According to r²SCAN, Ba₃CaIr₂O₉ [#15] has a quadrupole coupling size (Ir) of 414 MHz and a highest NQR line (Ir) of 207 MHz.

According to r²SCAN, LaHg₃ [#194] has a quadrupole coupling size (Hg) of 119 MHz and a highest NQR line (Hg) of 67.2 MHz.

At the r²SCAN level, K₃Mg₂HgF₉ [#164] shows a quadrupole coupling size (Hg) of 64.7 MHz and a highest NQR line (Hg) of 32.4 MHz.

At the r2SCAN+rVV10 level, CsAcHgTe₃ [#63] shows a quadrupole coupling size (Hg) of 159 MHz, a highest NQR line (Hg) of 80.9 MHz and a field gradient's asymmetry (Ac) of 0.04.

According to r²SCAN, Ca₂Au₂Zn₃ [#12] has a quadrupole coupling size (Au) of 244 MHz and a highest NQR line (Au) of 123 MHz.

At the r²SCAN level, La2Mg4RuIr [Amm2] shows a quadrupole coupling size (Ir) of 581 MHz and a highest NQR line (Ir) of 297 MHz.

According to r²SCAN, TiAuGa₂ [#63] has a quadrupole coupling size (Au) of 166 MHz and a highest NQR line (Au) of 83.9 MHz.

At the r²SCAN level, MgAg6Au [P4/mmm] shows a quadrupole coupling size (Au) of 58.9 MHz and a highest NQR line (Au) of 29.4 MHz.

According to r2SCAN+rVV10, RbHg₂Se₂I [#63] has a quadrupole coupling size (Hg) of 604 MHz and a highest NQR line (Hg) of 303 MHz.

According to r²SCAN, CuAuIn₂S₄ [#42] has a quadrupole coupling size (Au) of 598 MHz and a highest NQR line (Au) of 307 MHz.

At the r²SCAN level, NaLi₄AuO₄ [#12] shows a quadrupole coupling size (Au) of 242 MHz and a highest NQR line (Au) of 122 MHz.

At the r2SCAN+rVV10 level, C₆H₁₃HgNO₂Se [#4] shows a quadrupole coupling size (Hg) of 761 MHz and a highest NQR line (Hg) of 381 MHz.

According to r²SCAN, Yb₂MgOsO₆ [#148] has a quadrupole coupling size (Os) of 141 MHz and a highest NQR line (Os) of 70.4 MHz.

At the r2SCAN+rVV10 level, Rb2Hg2Bi [Immm] shows a quadrupole coupling size (Hg) of 361 MHz and a highest NQR line (Hg) of 182 MHz.

According to r²SCAN, Y₅Sc₄Ir₄ [#87] has a quadrupole coupling size (Ir) of 430 MHz and a highest NQR line (Ir) of 234 MHz.

At the r²SCAN level, La₅ZnGe₂ [#140] shows a quadrupole coupling size (Ge) of 42.3 MHz and a highest NQR line (Ge) of 6.99 MHz.

According to r2SCAN+rVV10, HgOsBr6 [C2/c] has a quadrupole coupling size (Os) of 182 MHz and a highest NQR line (Os) of 95.8 MHz.

At the r2SCAN+rVV10 level, Cs2HgS2 [Pbam] shows a quadrupole coupling size (Hg) of 741 MHz and a highest NQR line (Hg) of 371 MHz.

At the r²SCAN level, Ba₂Pd₄AuSn₃ [#115] shows a quadrupole coupling size (Au) of 174 MHz and a highest NQR line (Au) of 87.0 MHz.

According to r²SCAN, CaIrAs [#63] has a quadrupole coupling size (Ir) of 234 MHz and a highest NQR line (Ir) of 125 MHz.

At the r²SCAN level, LaHfNbIr₂ [#119] shows a quadrupole coupling size (Hf) of 2232 MHz and a highest NQR line (Hf) of 478 MHz.

At the r²SCAN level, LiAuF₄ (lithium tetrafluoroaurate) [#15] shows a quadrupole coupling size (Au) of 295 MHz and a highest NQR line (Au) of 149 MHz.

According to r²SCAN, NbIr₄Zn₃ [#123] has a quadrupole coupling size (Ir) of 73.9 MHz and a highest NQR line (Ir) of 37.5 MHz.

At the r2SCAN+rVV10 level, CuAuAl₂Te₄ [#82] shows a quadrupole coupling size (Au) of 13.5 MHz and a highest NQR line (Au) of 6.75 MHz.